DFT results

We ran DFT (r2SCAN) on amorphous Ga-Zn-O (Ga:Zn = 5:1) containing one interstitial O₂ molecule (charge 0, O₂ molecule with spin multiplicity 3, neither oxygen atom bound to a metal) (remark: a learned potential made the glass) and found that its O-O bond length is 1.209 Å, its highest harmonic wavenumber of the defect's atoms, with the host held is 1565 cm-1 and its mean Bader charge of that O is -0.05 e.